Mg₂AgAlSe₄ (space group No. 121) by HSE06 hybrid DFT -> theoretical band gap 2.87 eV